## NaBa2OsO6 [Fm-3m]
r2SCAN results
B/G ratio: 1.91
speed of sound (longitudinal): 4.84 km/s
shear wave velocity: 2.69 km/s
average sound velocity: 2.99 km/s
TD: 368 K
glass limit of κ_lat: 0.97 W m-1 K-1

## Ti4NiPd [P4/mmm]
r2SCAN results
remark: metallic, and in good metals electrons carry most of the heat
B/G ratio: 2.45
speed of sound (longitudinal): 6.01 km/s
shear wave velocity: 3.09 km/s
average sound velocity: 3.46 km/s
TD: 416 K
glass limit of κ_lat: 1.1 W m-1 K-1